Calculated properties

Task: estimate the HSE06 result for monoclinic ScPSe₃ (P2₁/m, monoclinic).
Answer: calculated band gap 0.8 eV

Q: What does HSE06 give for LaTaAs2 (R-3m)?
A: The calculated band gap is 0.0 eV.

Q: What does r2SCAN give for MgSc2Ir (P4/mmm)?
A: The calculated band gap is 0.0 eV.

Q: What does r2SCANh give for trigonal LaCuS₂ (P3m1, trigonal) (at p = 2 GPa)?
A: The calculated band gap is 2.4 eV.

Q: What does HSE06 give for rhombohedral Ca₂Pd₃Si (R3̄m, rhombohedral) (under biaxial strain of +2% in the (112̄0) plane, other dimensions fixed)?
A: The calculated band gap is 0.0 eV.

Task: estimate the r2SCAN result for rhombohedral HfInS₂ (R3̄m, rhombohedral).
Answer: calculated band gap 0.0 eV

Task: estimate the B3PW91 result for rhombohedral barium hexafluorotitanate (R3̄m, rhombohedral) ([112̄0] axis strained uniaxially by +2.4%).
Answer: calculated band gap 6.9 eV

Task: estimate the HSEsol result for tetragonal ordered GaP₀.₆Sb₀.₄ (I4̄m2, tetragonal).
Answer: calculated band gap 1.1 eV